First-principles data

- gas-phase dissociative electron attachment e⁻ + SiMe3(Me-amd) → SiMe3⁻ + Me-amd, Me-amd: N,N'-dimethylacetamidinato: r²SCAN-D4//ωB97X-D3(BJ) (remark: not checked against measurements) thermochemical threshold at 0 K 3.05 eV
- gas-phase ion-pair formation e⁻ + GaH2Me → GaH2⁺ + CH3⁻ + e⁻: B2GP-PLYP-D3(BJ)//ωB97X-D3(BJ) (remark: not checked against measurements) thermochemical threshold at 0 K 10.18 eV
- the gas-phase ion-pair formation e⁻ + HfCp2(OMe)2 → HfCp(OMe)2⁺ + Cp⁻ + e⁻: PBE0-D3(BJ)//ωB97X-D3(BJ) (remark: not checked against measurements) thermochemical threshold at 0 K 7.43 eV
- gas-phase negative ion formation via e⁻ + SiHBr → SiBr + H⁻: ωB97M-V//ωB97X-D3(BJ) (remark: not checked against measurements) thermochemical threshold at 0 K 2.35 eV
- gas-phase dissociative ionization e⁻ + Hacac → CH3CCHC(O)CH3⁺ + OH + 2 e⁻, parent molecule: acetylacetone (enol): ωB97M-V//ωB97X-D3(BJ) thermochemical threshold at 0 K 12.55 eV
- gas-phase dissociative ionization e⁻ + RhCp(CNMe) → Rh(CNMe)⁺ + Cp + 2 e⁻, CNMe: methyl isocyanide: r²SCAN-D4//ωB97X-D3(BJ) (remark: not checked against measurements; a ground state's spin is unsure) thermochemical threshold at 0 K 9.73 eV
- the gas-phase dissociative ionization e⁻ + TiF4(thf) → TiF3(thf)⁺ + F + 2 e⁻, thf: tetrahydrofuran: ωB97M-V//ωB97X-D3(BJ) (remark: not checked against measurements) thermochemical threshold at 0 K 12.07 eV
- dissociative attachment process e + SFBr → Br + SF⁻ in the gas phase: CCSD(T)//ωB97X-D3(BJ) (remark: not checked against measurements) thermochemical threshold at 0 K 0.00 eV
- gas-phase electron-impact dissociative ionization e + GeH(SiH₃) → Ge(SiH₃)⁺ + H + 2e: CCSD(T)//ωB97X-D3(BJ) (remark: not checked against measurements) thermochemical threshold at 0 K 10.42 eV
- dissociative ionization of gaseous GeH(NH₂)₂ by electron impact to give GeH(NH₂) + NH₂⁺ + 2 e⁻: B2GP-PLYP-D3(BJ)//ωB97X-D3(BJ) (remark: not checked against measurements) thermochemical threshold at 0 K 12.93 eV
- gas-phase dissociative ionization e⁻ + OsCp → Os + Cp⁺ + 2 e⁻: B2GP-PLYP-D3(BJ)//ωB97X-D3(BJ) (remark: not checked against measurements; a structure keeps a stray imaginary mode) thermochemical threshold at 0 K 11.80 eV
- process e⁻ + HC₃N → NCC⁻ + CH (DEA, gas phase), parent molecule: cyanoacetylene: CCSD(T)//ωB97X-D3(BJ) (remark: not checked against measurements) thermochemical threshold at 0 K 6.43 eV
- gas-phase negative ion formation via e⁻ + POCl₃ → PCl₃ + O⁻: CCSD(T)//ωB97X-D3(BJ) (remark: not checked against measurements) thermochemical threshold at 0 K 3.86 eV
- dissociative attachment process e + CrO₂Br₂ → Br + CrO₂Br⁻ in the gas phase: r²SCAN-D4//ωB97X-D3(BJ) (remark: not checked against measurements; the double hybrid and the other functionals disagree) thermochemical threshold at 0 K -0.31 eV
- the gas-phase dissociative ionization e⁻ + WO2(OH)(OtBu) → WO2(OtBu)⁺ + OH + 2 e⁻: r²SCAN-D4//ωB97X-D3(BJ) (remark: not checked against measurements) thermochemical threshold at 0 K 13.43 eV
- gas-phase dissociative electron attachment e⁻ + ReO2(NMe2) → ReO(NMe2)⁻ + O: PBE0-D3(BJ)//ωB97X-D3(BJ) (remark: not checked against measurements) thermochemical threshold at 0 K 5.97 eV
- gas-phase dissociative ionization e⁻ + HfCl2(OMe)2 → HfCl2(OMe)⁺ + OCH3 + 2 e⁻: ωB97M-V//ωB97X-D3(BJ) (remark: not checked against measurements) thermochemical threshold at 0 K 12.35 eV
- F⁻ formation from gaseous CF₃CHO by electron-induced ion-pair dissociation, leaving CF₂CHO⁺, parent molecule: trifluoroacetaldehyde: r²SCAN-D4//ωB97X-D3(BJ) (remark: not checked against measurements) thermochemical threshold at 0 K 10.70 eV
- the gas-phase dissociative ionization e⁻ + SiF3(OH) → SiF3 + OH⁺ + 2 e⁻: CCSD(T)//ωB97X-D3(BJ) (remark: not checked against measurements) thermochemical threshold at 0 K 18.93 eV
- the gas-phase dissociative electron attachment e⁻ + AsMe → As + CH3⁻: PBE0-D3(BJ)//ωB97X-D3(BJ) (remark: not checked against measurements) thermochemical threshold at 0 K 2.49 eV
- the gas-phase dissociative ionization e⁻ + SnMe2(NMe2) → SnMe(NMe2)⁺ + CH3 + 2 e⁻: r²SCAN-D4//ωB97X-D3(BJ) (remark: not checked against measurements) thermochemical threshold at 0 K 8.49 eV
- gas-phase ion-pair formation e⁻ + TaCl4(OPh) → TaCl3(OPh)⁺ + Cl⁻ + e⁻: r²SCAN-D4//ωB97X-D3(BJ) (remark: not checked against measurements) thermochemical threshold at 0 K 6.74 eV
- gas-phase negative ion formation via e⁻ + SnCl₂(C₂H₄) → SnCl(C₂H₄) + Cl⁻: B2GP-PLYP-D3(BJ)//ωB97X-D3(BJ) (remark: not checked against measurements) thermochemical threshold at 0 K 0.24 eV
- gas-phase ion-pair formation e⁻ + BH(OEt) → BH⁻ + OEt⁺ (rearranged) + e⁻: B2GP-PLYP-D3(BJ)//ωB97X-D3(BJ) (remark: not checked against measurements) thermochemical threshold at 0 K 11.35 eV
- gas-phase electron-impact dissociative ionization Rh(allyl) + e⁻ → Rh⁺ + allyl + 2e⁻: ωB97M-V//ωB97X-D3(BJ) (remark: not checked against measurements; unsure, as CCSD(T) disagrees; an atom's spin-orbit lowering may be too small) thermochemical threshold at 0 K 10.16 eV
- gas-phase electron-impact dissociative ionization RuF(OH) + e⁻ → F⁺ + Ru(OH) + 2e⁻: r²SCAN-D4//ωB97X-D3(BJ) (remark: not checked against measurements) thermochemical threshold at 0 K 22.83 eV
- gas-phase dissociative electron attachment e⁻ + BiMe → Bi⁻ + CH3: r²SCAN-D4//ωB97X-D3(BJ) (remark: not checked against measurements) thermochemical threshold at 0 K 0.54 eV
- gas-phase electron-impact dissociative ionization e + WF₂Cl₂ → WFCl₂⁺ + F + 2e: ωB97M-V//ωB97X-D3(BJ) (remark: not checked against measurements; a ground state's spin is unsure) thermochemical threshold at 0 K 13.37 eV
- reaction Te(NCO)₂(g) + e⁻ → Te(NCO)⁺(g) + NCO(g) + 2e⁻: PBE0-D3(BJ)//ωB97X-D3(BJ) (remark: not checked against measurements) thermochemical threshold at 0 K 11.16 eV
- gas-phase dissociative electron attachment e⁻ + 1,3,5-C6H3F3 → C6H2F3⁻ (SMILES Fc1[c]c(F)cc(F)c1) + H, parent molecule: 1,3,5-trifluorobenzene: B2GP-PLYP-D3(BJ)//ωB97X-D3(BJ) (remark: not checked against measurements) thermochemical threshold at 0 K 2.43 eV
- the gas-phase dissociative ionization e⁻ + GeCl2(OMe2) → GeCl2⁺ + Me2O + 2 e⁻: PBE0-D3(BJ)//ωB97X-D3(BJ) (remark: not checked against measurements) thermochemical threshold at 0 K 10.68 eV
- gas-phase dissociative ionization e⁻ + Mo(NtBu)F → Mo(NtBu) + F⁺ + 2 e⁻: r²SCAN-D4//ωB97X-D3(BJ) (remark: not checked against measurements; a ground state's spin is unsure) thermochemical threshold at 0 K 24.19 eV